Computed values

r2SCAN+rVV10 predicts that rhombohedral Cs3La3ZrSe8 [R-3m] has a Bader partial charge averaged over Cs sites of 0.79 e, a Bader partial charge averaged over La sites of 1.85 e, a Bader partial charge averaged over Zr sites of 2.09 e and a Bader partial charge averaged over Se sites of -1.25 e.